First-principles data

triclinic AgBr3ClGa [P1] by PET-OMAD-S (machine-learned potential) (remark: without LO-TO splitting) => highest zone-center phonon frequency 338 cm⁻¹
HfGeO4 [Cmmm] by HSE06 => computed band gap 3.42 eV
hcp Ni, uniaxially strained by +1.5% along [0001] by WC => net magnetic moment 0.62 μB per atom [experiment: unstrained Ni (fcc, Fm-3m): saturation moment per atom 0.6 μB]
tetragonal Al3Pt2Rh [P4/mmm] by HSE06 (remark: doubtful: it includes the strain energy of another functional's geometry) => formation energy -1.18 eV per atom